Simulation summary

[PET-MAD-S 1.6 (machine-learned potential)] zinc blende ZnSe [F-43m], +2.4% shear strain between [110] and [001]: strain energy per atom = 1.638 meV atom⁻¹, σ_shear = 0.968 GPa
[OFR2] ScTiPd6 intermetallic [P4/mmm], -1% biaxial strain in the (001) plane: strain energy per atom = 1.962 meV atom⁻¹, average in-plane stress (tensile positive) = -2.289 GPa